Computed values

With r²SCAN+rVV10, we obtain for a parallel bilayer of SnSe2 on GaSe with its upper layer shifted 1/6 of the cell's long diagonal from AbbA AbC stacking (sites lettered from the bottom, anions in capitals, strained to a common lattice, AbbA BcA is at 1/3) (remark: not checked against measurements) an energy relative to AbbA BcA stacking of 44.93 meV per unit cell, an interlayer spacing between the facing atomic planes of 3.614 Å and an electrostatic potential step (vacuum above minus below) of -47.6 mV.
With optB86b-vdW, we obtain for a parallel bilayer of CdI2-type CaCl2 on InSe in AbbA CaB stacking (sites lettered from the bottom, anions in capitals, strained to a common lattice) (remark: not checked against measurements; sensitive to the choice of valence shells) an energy relative to AbbA BcA stacking of -6.00 meV per unit cell and an interlayer spacing between the facing atomic planes of 3.009 Å.